DFT results

intermediate in the aqueous cleavage of the Ge-O bond of Ge(GeH3)3-OH (a cluster model of germanium) by HF with H3O⁺, 3 further explicit waters, etchant at 1 mol/L, its parts already together, associative path; at this point: adduct by ωB97M-V/SMD//B3LYP-D4 -> Wiberg bond index of the Ge–O bond to the leaving group 0.18, central Ge atomic charge (IAO) 0.44 e, charge of the departing O atom in the intrinsic atomic orbital basis -0.75 e, new-bond Ge–F Wiberg index 0.42
TS1 for Ge-O cleavage of Ge(OH)3-OGe(OH)3 (GeO2 cluster model) by aqueous F⁻, 3 further explicit waters, etchant at 1 mol/L, associative path; at this point: Ge-F forms by ωB97M-V/SMD//B3LYP-D4 -> Wiberg bond index of the Ge–O bond to the leaving group 0.72, central Ge atomic charge (IAO) 1.75 e, charge of the departing O atom in the intrinsic atomic orbital basis -0.94 e, Ge-F Wiberg bond order (forming bond) 0.15
intermediate IM2 in the attack of H3PO4 on Ge(OH)F2-OGe(OH)3 (a molecular model of GeO2) leading to Ge–O cleavage in water, 3 further explicit waters, etchant at 1 mol/L, associative path; at this point: adduct by ωB97M-V/SMD//B3LYP-D4 -> Wiberg bond index of the Ge–O bond to the leaving group 0.62, central Ge atomic charge (IAO) 1.78 e, charge of the departing O atom in the intrinsic atomic orbital basis -0.94 e
fifth transition state in the aqueous cleavage of the Ge-O bond of GeF3-OGe(OH)3 (a cluster model of GeO2) by H2O2 (keeping its O-O bond), 3 further explicit waters, etchant at 1 mol/L, associative path; at this point: H transfer by ωB97M-V/SMD//B3LYP-D4 -> Wiberg bond index of the Ge–O bond to the leaving group 0.40, central Ge atomic charge (IAO) 1.81 e, charge of the departing O atom in the intrinsic atomic orbital basis -0.78 e